Task: estimate the r2SCAN+rVV10 result for amorphous Si29In20Te51 (remark: a learned potential made the glass).
Answer: electronic contribution to the dielectric constant 12.2 and ε(0) 19.2

Task: estimate the r2SCAN+rVV10 result for non-crystalline 58HfO2·42SrO (remark: a learned potential made the glass).
Answer: electronic contribution to the dielectric constant 3.68 and ε(0) 15.2

Q: What does r2SCAN+rVV10 give for amorphous Ti88Pb12 oxide (remark: a learned potential made the glass)?
A: The vibrational specific heat (harmonic, T = 500 K) is 0.652 J g⁻¹ K⁻¹ and the vibrational specific heat (harmonic, T = 600 K) is 0.675 J g⁻¹ K⁻¹.

Task: estimate the r2SCAN+rVV10 result for non-crystalline Al0.75Mg0.25O1.179N0.131 (remark: a learned potential made the glass).
Answer: density d 3.07 g/cm³